Calculated properties

We ran ωB97M-V//ωB97X-D3(BJ) on gaseous BCl(PH3) (name: chloro(phosphine)boron) and found that its B 2p AO contribution to the excess-electron MO (rearranged anion) is 61 %, its Cl 3p AO contribution to the excess-electron MO (rearranged anion) is 8 %, its P 3p AO contribution to the excess-electron MO (rearranged anion) is 8 %, its B 2s AO contribution to the excess-electron MO (rearranged anion) is 7 %, its excess-electron MO character beyond the occupied free-atom AO shells in the rearranged anion is 12 % and its square root of the mean-square radius of the rearranged anion's excess-electron orbital is 2.0 Å.